Calculated properties

Task: estimate the r²SCAN+U result for CaFeP2O7 in P-1.
Answer: 45 component of the elastic stiffness tensor in Voigt notation -12.2 GPa, 46 component of the elastic stiffness tensor in Voigt notation 5.9 GPa and 56 component of the elastic stiffness tensor in Voigt notation 0.1 GPa